DFT results

With rev-vdW-DF2, we obtain for the reaction Rh(CH2CHCHCH2)(Cp)* → Rh(CH2CHCCH2)(Cp)* + H* on Rh(211) precovered with 7.3 CO per nm² (A = 1.78 nm²) (remark: this method missed its lab check on clean surfaces' barriers; it binds differently on the clean surface) an energy of the transition state less that on the clean surface, both relative to the gas of 0.58 eV.

Calculations on an O atom (neighbours Zn at 1.91 Å (which has 3 O), In at 2.14 Å (6 O), In at 2.20 Å (6 O); 2.99 Å from the defect) at an O vacancy holding one H (charge 0; as H on metal; the missing O was bonded to 1 In, 1 Ga and 1 Zn; nearest metals Zn at 1.7 Å, Ga at 1.8 Å, In at 2.3 Å, Zn at 3.4 Å and Zn at 3.5 Å) in amorphous indium gallium zinc oxide with an atomic ratio of In:Ga:Zn = 5:1:6 with r2SCAN (remark: a learned potential made the glass; it may ionize in a larger cell; this form is never the stable one in HSE06) yield a net s spin on the atom (in its PAW sphere) of 0.006 electrons and a net p spin on the atom (in its PAW sphere) of 0.062 electrons.

Calculations on an ordered monolayer of the carboxylic acid C12H25NO2 (R-COOH → RCOO* + H*, R = 11-aminoundecyl, H* on a surface anion) on clean wurtzite ZnO(10$\bar{1}$0) with r²SCAN+rVV10 on rev-vdW-DF2 geometries (remark: not checked against measurements; a small difference, which magnifies errors) yield a reaction energy per added molecule (on going from 2.98 to 3.98 per nm², negative if favourable) of -2.5 eV and a reaction energy per added molecule (on going from 3.98 to 4.47 per nm², negative if favourable) of -2.0 eV.

With transition-state theory on rev-vdW-DF2//r²SCAN+rVV10, we obtain for the etch step Cl2(g) → Cl (on a further Si) + Cl (on the site's own Si and its neighbour Si), with the surface's Si-Si and Si-Si parted (the first reaction of Cl2 near the Si-Si back bond of (*Si)(*SiH)2SiCl) on Si(110) with a monolayer of H (one on each outermost Si atom) (in-plane cell area of 1.25 nm²) (remark: r2SCAN+rVV10 missed its lab check on barriers; a lower path may exist; another bond may react more easily) a log10 of the rate of crossing the barrier in s⁻¹ (from the gas at 1 Torr, per free site, 25 °C) of -3.3, a log10 of the rate of crossing the barrier in s⁻¹ (from the gas at 1 Torr, per free site, 250 °C) of -0.7, a log10 of the rate of crossing the barrier in s⁻¹ (from the gas at 1 Torr, per free site, 600 °C) of 0.8, a log10 of the rate constant of crossing the barrier in s⁻¹ (from the adsorbed state, 25 °C) of 3.1 and a log10 of the rate constant of crossing the barrier in s⁻¹ (from the adsorbed state, 250 °C) of 7.0.

Calculations on Si$_\text{Al}$–Ga$_\text{Al}$ in theta-alumina (lowest-energy configuration for each charge state) with r2SCAN (remark: not checked against measurements) yield a transition level above valence band (+1/-1) of 4.94 eV, a pressure coefficient of the transition level's height above the valence band (+1/-1) of 19 meV/GPa and a pressure coefficient of the transition level's depth below the conduction band (+1/-1) of 26 meV/GPa.

Calculations on an O atom (bonded to 2 In, 1 Ga and 1 Zn; 3.70 Å from the defect) at interstitial H (charge +1; as a hydroxyl; nearest metals Ga at 2.5 Å, In at 2.6 Å, In at 2.6 Å, In at 2.8 Å and Zn at 3.2 Å) in amorphous In-Ga-Zn oxide (In:Ga:Zn = 2:3:1) with r2SCAN (remark: such values missed their lab check; a learned potential made the glass; includes a lasting rearrangement of the glass) yield a quadrupole coupling C_Q of ¹⁷O of 2.06 MHz and a field-gradient asymmetry η of 0.45.

With RPBE//r²SCAN+rVV10, we obtain for the reaction O-H* + Ga(iPr)3 → O-Ga(iPr)2* + C3H8 (first ligand exchange) on β-phase Ga$_{2}$O$_{3}$(010) surface after hydroxylation, with areal densities of 5.8 nm⁻² for terminal OH and 5.8 nm⁻² for bridging OH (surface supercell of 1.37 nm²) (remark: not checked against measurements) an adsorption energy before reaction (negative if bound) of 0.52 eV, a reaction energy (from the separated reactants to the separated products) of -0.74 eV, a reaction energy (from the separated reactants to the separated products, at the best site found) of -1.29 eV, a reaction energy (from the separated reactants to the adsorbed products, before desorption) of -0.51 eV and a desorption energy of the gaseous product of -0.23 eV.

Calculations on an O atom (neighbours Ga at 1.93 Å (which has 3 O), In at 2.06 Å (5 O), In at 2.08 Å (4 O); 2.99 Å from the defect) at an O vacancy (charge 0; the missing O was bonded to 1 In, 1 Ga and 1 Zn; nearest metals Ga at 1.7 Å, Zn at 1.8 Å, Zn at 2.6 Å, In at 2.9 Å and Ga at 3.7 Å) in amorphous In-Ga-Zn oxide (In:Ga:Zn = 2:1:2) with LAK on r²SCAN geometries (remark: such values missed their lab check; a learned potential made the glass) yield a quadrupole coupling C_Q of ¹⁷O of 5.03 MHz and a field-gradient asymmetry η of 0.26.

With r²SCAN ΔSCF on r²SCAN+rVV10 geometries, we obtain for a surface F atom (bonded to 2 Hf, and to Zr of the adsorbate; 0.4 Å below the adsorbate-free surface's top heavy atom; F-Hf 2.05 to 2.57 Å, F-adsorbate Zr 2.50 Å) beside intact adsorbed Zr(NMe2)4 on fluorinated monoclinic HfO2(-111), with 18.3 F per nm² (coverage 0.76 per nm²) (remark: its lab check passed, but had no case like this; the surface is metastable, as it has a lower form; a bond of the surface opens) a core-level F 1s binding energy (from the vacuum level of the adsorbate-free surface, calibrated to one measured line) of 692.36 eV.

Calculations on N$_\text{C}$–Cl$_\text{C}$ in 4H-silicon carbide (4H polytype, charge -1, spin 1/2, on the hexagonal site of C and the hexagonal site of C, about C1 symmetry, nucleus: Cl with 2 Si at 2.14 to 2.43 Å, part of the defect, 2.43 Å from the atom with the most spin) with PBEsol on HSE06 geometries (remark: the isotropic part lacks core polarization; in a test radical the isotropic part was over 25% off the all-electron value) yield an isotropic ³⁵Cl hyperfine coupling a of 37.1 MHz and an axial ³⁵Cl hyperfine coupling b (A∥ = a + 2b) of 2.82 MHz.

Calculations on a Si atom (bonded to Ti of the surface) of intact adsorbed SiI4 on bare TiN(100) surface (coverage = 0.86/nm2) with RPBE ΔSCF on r²SCAN+rVV10 geometries (remark: its lab check passed, but had no case like this; partly dissociated, with a bond stretched by over 18%; at best metastable, as a reacted form is lower) yield a core-level Si 2p3/2 binding energy (from the Fermi level, calibrated to one measured line) of 99.50 eV.

Calculations on the recoil ejection of O from the surface of pristine Cu$_{2}$O(111) (O knocked outward at 0° to the surface normal, starting 1.14 Å below the highest atom, 4 O-Cu bonds to the substrate, 1.24 nm² supercell at 0 K) with r²SCAN+rVV10 on r²SCAN geometries (remark: not checked against measurements) yield a frozen-atom removal energy (to take neutral O far away with every atom frozen) of 6.83 eV.

Calculations on the decomposition of Al(CH$_{3}$)$_{2}$Cl* to Al(CH$_{3}$)$_{2}$* + Cl* on the Al/Co termination of CoAl(110) in the presence of preadsorbed aluminum (14.3 atoms/nm²) (A = 0.91 nm²) with harmonic transition-state theory on r²SCAN+rVV10//rev-vdW-DF2 (remark: the same calculation in rev-vdW-DF2 missed its lab check on clean surfaces' barriers; the slab's lower magnetic state isn't used; further bonds break past the saddle) yield a log10 of the reaction probability per collision from the gas (300 °C) of 0.0.

Calculations on the reaction Se-Se + H2 → Se-H + H-Se of one molecule with one Se-Se bond in non-crystalline As$_{2}$Se$_{3}$ (one 2.37 Å site chosen for a low transition-state energy, attacked Se having 1 Se and 1 As nearest neighbours, leaving Se having 1 Se and 1 As, at an angle of 86° to the bond) with r²SCAN+rVV10 (remark: a learned potential made the glass) yield a zero-point correction to the energy of the molecule beside the bond before it reacts (relative to the free gas and the empty glass) of 0.07 eV and a zero-point correction to the reaction energy (from the free gas and the empty glass) of 0.13 eV.

Calculations on an In atom (bonded to 5 O; 3.00 Å from the defect) at an O vacancy holding two H (charge +2; as one H on metal and a hydroxyl; the missing O was bonded to 2 In and 1 Ga; nearest metals Ga at 1.8 Å, In at 2.3 Å, In at 2.9 Å, In at 3.7 Å and Ga at 3.7 Å) in non-crystalline In-Ga oxide of metal composition In:Ga = 1:1 with r2SCAN (remark: such values missed their lab check, which had only other elements; a learned potential made the glass) yield a quadrupole coupling C_Q of ¹¹⁵In of -190 MHz and a field-gradient asymmetry η of 0.60.

With r²SCAN+rVV10//rev-vdW-DF2, we obtain for the Ni(CH$_{2}$CHCH$_{2}$)$_{2}$/NiSi(111) adsorption system (Ni/Si-terminated, 5.2 CH$_{3}$/nm² preadsorbed) (A = 1.16 nm²) (remark: the same calculation in rev-vdW-DF2 missed its lab check on clean surfaces) an adsorption energy (negative if bound) of -0.55 eV.

With r²SCAN ΔSCF on r²SCAN+rVV10 geometries, we obtain for an O atom (in C6H15O3Ti; bonded to C and Ti; one of 2 alike) of the adsorbed product of the step O-H* + Ti(OEt)4 → O-Ti(OEt)3* + EtOH on anatase TiO$_{2}$(001) hydroxylated to 4.7 terminal OH groups/nm² (coverage = 0.78/nm2) (remark: not checked against measurements; the real surface's full reconstruction is left out; the product may have lower forms) a core-level O 1s binding-energy shift (relative to O bonded to C and Ti in gaseous Ti(OEt)4) of 0.21 eV, an initial-state part of the O 1s shift (relative to O bonded to C and Ti in gaseous Ti(OEt)4) of 1.42 eV and a final-state (screening) part of the O 1s shift (relative to O bonded to C and Ti in gaseous Ti(OEt)4) of -1.21 eV.

Calculations on the aqueous cleavage of the Zn-O bond of Zn(OH)(H2O)2-OZn(OH)(H2O)2 (a cluster model of an oxide of In, Ga, Zn or Sn, such as IGZO or ITO) by HF2⁻ with NH4⁺ (via initial addition of the incoming ligand to the metal, 1 M etchant as a preformed complex, 3 added explicit waters) with LC-ωPBE-D3(BJ)/SMD//B3LYP-D4 (remark: this method missed its lab check; includes the metal's uptake of water; the metal may hold too few waters; forms with a further bridge, which can be much lower, were left out) yield a Gibbs energy of the reactant complex relative to the separated reactants (25 °C) of -28.0 kJ/mol, a Gibbs energy of the first transition state relative to the separated reactants (Zn-F forms, 25 °C) of -14.4 kJ/mol, a Gibbs energy of the second transition state relative to the separated reactants (Zn-O breaks, 25 °C) of -1.3 kJ/mol and a Gibbs energy of the product complex relative to the separated reactants (25 °C) of -24.4 kJ/mol.

With RPBE + transition-state theory with a kT/h prefactor, we obtain for a threefold-coordinated Si with two O and one Si neighbours and an unpaired dangling bond, near the SiO$_{2}$/Si(110) interface (1.4 Å into the amorphous SiO2 from interface 1, total charge 0, reaction: Si-F + H2O → Si-OH + HF) (remark: one path at one site in one model; a route with other bond changes is lower; the products have a lower arrangement; not checked against measurements) a log10 of the zero-point-corrected reverse rate per second (at 125 °C) of 8.3 and a log10 of the zero-point-corrected reverse rate per second (at 400 °C) of 10.4.

Calculations on BeO (beryllium oxide) (P6$_{3}$mc) (hexagonal wurtzite, tensile loading parallel to [2$\bar{1}$$\bar{1}$0], cell otherwise free to deform) with r2SCAN yield a distance between the Be-O neighbours that the load stretches most (at 12.5% tensile strain) of 1.748 Å, a distance between the Be-O neighbours that the load stretches most (at 15% tensile strain) of 1.771 Å, a distance between the Be-O neighbours that the load stretches most (at 17.5% tensile strain) of 1.796 Å and a distance between the Be-O neighbours that the load stretches most (at 20% tensile strain) of 1.820 Å.

Calculations on a supported Zn_3 cluster on a single layer of MoS$_{2}$ (lowest-energy geometry found, no chemical reaction with the support) with r²SCAN+rVV10 (remark: this method missed its lab check) yield a binding energy per atom against isolated adatoms (positive if bound) of 0.28 eV, an energy to detach one atom as an isolated adatom of 0.60 eV, an energy per atom relative to the bulk metal of 1.21 eV and a binding energy per atom against free atoms (positive if bound) of 0.48 eV.

With TASK on r²SCAN geometries, we obtain for MgZnO2 (Pmc21) with Ce on 3.12% of the Mg sites (6.6×10²⁰ cm⁻³) (ordered alloy, periodic array of neutral dopants, at the undoped r2SCAN lattice, no spin-orbit coupling) (remark: not checked against measurements) a dopant scattering potential for electrons (rms matrix element times cell volume, between states 0.56 Å⁻¹ apart and 0.78 eV from the band edge) of 96 eV Å³.

Calculations on an intermediate of the gas-phase insertion WF6 + SiHCl → W(SiHClF)F5 (singlet, with both the old and the new bonds, off the path) with PW6B95-D3(BJ)//ωB97X-D3(BJ) (remark: not checked against measurements) yield an enthalpy at 298 K relative to the separated reactants of -55.7 kJ/mol.

Calculations on an interstitial La solute atom in hydrogenated amorphous silicon carbonitride SiCN:H (21% H) (charge state +3, ground-state site in each structural model, averaged over models) with r2SCAN (remark: this method missed its lab check; the glass is a bond-switching model; the guest binds to a flaw of the glass in some cells) yield a distance from La to its nearest atom of 2.33 Å.